Computed values

Task: estimate the HSE result for Fe substituting for Pd in A15 V3Pd in Pm-3n (1 in 8).
Answer: mean density of states in a window of roughly ±0.4 eV centred on EF 0.806 states/eV per atom

Task: estimate the r²SCAN+D3(BJ) result for TaMoS₄ in Pmma, #51.
Answer: a-axis length 12.20 Å, cell length b 3.258 Å, c-axis length 5.648 Å, mass per unit volume 5.992 g/cm^3, avg. NN distance rNN 2.422 Å and average distance d_avg from Mo to the 6 nearest atoms 2.419 Å